first-formed intermediate of Si-Si bond scission in Si(OH)3-SiH2SiH3 (cluster model of silicon) by F⁻ in aqueous solution, 3 further explicit waters, etchant at 1 mol/L, associative path; at this point: adduct | B3LYP-D4/C-PCM | Si(central)–Si(leaving) bond length 2.355 Å | d(Si–F) of the new bond 1.779 Å | angle between the newly bound group and the leaving group at the reaction center 86 °
hafnium dioxide (HfO2) (space group Pca21), complex formed by Hf-site Ta and Hf-site Si, charge -2, spin 1/2, about C1 symmetry, nucleus: Hf with 7 O at 2.01 to 2.38 Å, 3.36 Å from the atom with the most spin | r2SCAN on HSE06 geometries (remark: the electron may be partly the host's own) | atomic spin population (Voronoi partitioning) 0.006 electrons